Computed values

PBEsol run on BaTiO3 (barium titanium oxide) in C2221 finished: theoretical energy band gap = 2.15 eV [observed: BaTiO3 (perovskite): band gap = 3.2 eV (approximate, undoped)]
r²SCAN run on zinc-blende FeN in F-43m, +1.5% biaxial strain in the (001) plane finished: theoretical energy band gap = 0.00 eV